1. HfZrV$_{2}$Se$_{8}$ in C2/m, monoclinic, two-dimensional crystal, 2-layer-thick film: HSE06+D3(BJ) calculated band gap 0.00 eV